{"formula": "rhombohedral Ga1 O6 Y3", "sg": "R3", "xc": "LDA", "remark": "doubtful: it includes the strain energy of another functional's geometry", "formation energy from the elements [eV per atom]": -3.39}
{"formula": "rhombohedral In1 N1 Ti2", "sg": "R-3m", "xc": "r2SCAN+rVV10", "formation energy from the elements [eV per atom]": -1.23}